Formula  Space group  Functional  Density [g/cm³]  Energy above competing phases [meV/atom]  Cohesive energy [eV/atom]
monoclinic AgGaTeS  #9  r2SCAN+rVV10  5.53  27  3.38
Gd2UHfO8  Pmm2  r2SCAN  9.60  57  7.20